Calculated properties

transition-state theory on r²SCAN+rVV10 (no better than guessing on published processes) run on clean TiN(100) versus amorphous Al2O3 with a surface OH density of 7.2 per nm², initial uptake of bis(ethylbenzene)molybdenum after the inhibitor acetic acid (100 Pa; a full layer wherever it stays), p_precursor = 10 Pa (remark: this method missed its lab check on sticking probabilities; first steps on ideal surfaces, not a film's selectivity; one patch of a glass that a learned potential made; the slab has a lower form; this approach missed its lab check on selectivity; uptake on Al2O3 is rough; uptake on TiN(100) is rough) finished: orders of magnitude in uptake-rate ratio, TiN(100) over Al2O3, at 150 °C = -27.2, orders of magnitude in uptake-rate ratio, TiN(100) over Al2O3, at 250 °C = -22.3, orders of magnitude in uptake-rate ratio, TiN(100) over Al2O3, at 350 °C = -18.8